First-principles data

intermetallic MnFe2Ni3 in P4/mmm, biaxially strained by +1% in the (001) plane
functional: DFT (PBE)
remark: doubtful
energy difference ΔE with respect to the unstrained lattice: -1.646 meV per atom
mean in-plane stress (negative in compression): -2.881 GPa

manganomanganic oxide (Mn3O4) in Fd-3m
functional: DFT (LDA)
density of states within about 0.4 eV of the Fermi energy: 0.586 states/eV per atom
spin polarization near the Fermi level: -78.99 %
maximum site-projected spin moment: 3.935 Bohr magnetons
expt.: Mn3O4 (hausmannite, I41/amd): ordered moment = 3.05 μB (for Mn, 29 K, octahedral B site)

SnSi4C5 in I-4m2
functional: DFT (PBEsol)
lowest optical phonon frequency at Γ (imaginary shown as negative): 139.0 cm^-1

VMoS4 (vanadium molybdenum sulfide), sheet, constrained to the WMoS4 lattice
functional: DFT (PBE)
magnetic moment per atom: 0.1 Bohr magnetons per atom